DFT-r2SCAN gives BaLaFeO4 [I4mm] a net magnetic moment μ of 0.00 μB per atom.

r²SCAN+rVV10 predicts that NbC2O4 [Cm] has a formation energy of -1.63 eV atom⁻¹.